Cd2HgSe2Te (P3m1), S substituting for Te, 1 in 4
functional: rSCAN
remark: doubtful: it includes the strain energy of another functional's geometry
substitutional energy: -0.23 eV

WCrMn4 intermetallic (No. 216), nickel substitutional on chromium (Ni_Cr), 1 in 4
functional: DFT (LDA)
remark: doubtful: it includes the strain energy of another functional's geometry
substitutional energy: -0.05 eV

Nb7Ru6B8 (P6/m), Ga substituting for B (6-fold site), 1 in 16
functional: OFR2
remark: doubtful: it includes the strain energy of another functional's geometry
substitutional energy: 1.49 eV

Na2LiTaS4 (sodium lithium tantalum sulfide) (No. 111), tungsten substitutional on tantalum (W_Ta), 1 in 4
functional: SOGGA
substitutional energy: 2.51 eV

Cd4Hg2S3Se3 (No. 25), iodine substitutional on selenium (I_Se) (site 1 of 3), 1 in 6
functional: r2SCAN+rVV10
remark: doubtful: it includes the strain energy of another functional's geometry
substitutional energy: 0.96 eV

SnGe4S2Te3 (No. 8), selenium substitutional on sulfur (Se_S) (3-fold site), 1 in 6
functional: GAM
remark: doubtful: it includes the strain energy of another functional's geometry
substitutional energy: -0.59 eV

Ti5Se4 (titanium selenide) (No. 87), ruthenium substitutional on titanium (Ru_Ti) (7-fold site), 1 in 15
functional: DFT (r2SCAN)
substitutional energy: 1.53 eV

scheelite-type YVO4, indium substitutional on vanadium (In_V), 1 in 4
functional: DFT (PBEsol)
substitutional energy: 7.80 eV

Sc4GeAsTe2 (No. 10), aluminum substitutional on arsenic (Al_As), 1 in 4
functional: hybrid DFT (HSE06)
substitutional energy: 3.37 eV

HfZrMoRh (F-43m), Fe substituting for Rh, 1 in 8
functional: DFT (r2SCAN)
substitutional energy: 1.87 eV

Ba2Mg3Si4 (barium magnesium silicide) (No. 2), strontium substitutional on barium (Sr_Ba) (14-fold site), 1 in 8
functional: DFT (PBEsol)
substitutional energy: 0.18 eV

BaLa3In2 (Pmc21), Sn substituting for In (10-fold site), 1 in 8
functional: MS-PBEl
remark: doubtful: it includes the strain energy of another functional's geometry
substitutional energy: -0.68 eV